Calculated properties

[r²SCAN] YScN2 in I41/amd, (001) surface, 13.9 Å film: EA = 2.9 eV
[PBEsol+D3] α-gallium sesquioxide (0001) surface in R-3c, 4.5 Å film: EA = 3.7 eV [measured: Ga2O3 (β): electron affinity = 4 eV (bulk)]
[SCAN+rVV10] Po2Rb3Se2Ta (110) surface in Fmm2, 17.0 Å film: EA = 3.2 eV
[r²SCAN+rVV10] Li2ZnGeO4 (lithium zinc orthogermanate) in Pmn2_1, (010) face, 11.0 Å film: EA = 2.5 eV
[r²SCAN+rVV10] ScNbO4 (scandium orthoniobate) in C2/m, (110) face, 3.7 Å film: EA = 2.9 eV
[HSE06] SrSn2Se3 in P-3m1, (10-10) surface, 11.1 Å film: EA = 4.1 eV
[HSE06+D3(BJ)] Hf4S8Se2V in Cm, sheet, 2 layers (remark: doubtful: the reference from which the result counts may be unsound): EA = 5.6 eV
[vdW-DF-cx] NaAlF4 (sodium aluminum tetrafluoride) in Cmcm, (110) face, 3.5 Å film: EA = 1.9 eV
[r²SCAN] N2OZr2 (100) surface in C2/m, 9.5 Å film: EA = 2.5 eV
[r²SCAN+D4] CdHg3ZnSe5 in Imm2, (010) surface, 8.5 Å film: EA = 4.5 eV
[HISS] Ga6Se5S, Te substituting for Se (site 4 of 5) in a sheet, 1 in 15 (remark: doubtful): EA = 3.4 eV
[r²SCAN] BaP2SrZn (100) surface in Cmc2_1, 6.4 Å film: EA = 2.3 eV
[LDA] Mo2Se3Te in Pm, sheet, 1 layer (remark: doubtful): EA = 5.2 eV
[GAM] Ag2HgGeSe2Te2 in Fmm2, (110) surface, 15.3 Å film: EA = 4.3 eV
[PBEsol] AgCl6Rb2Rh (110) surface in Fm-3m, 7.0 Å film: EA = 5.3 eV
[HISS] CdHg2Zn2Se5 in Imm2, (100) surface, 8.3 Å film: EA = 4.2 eV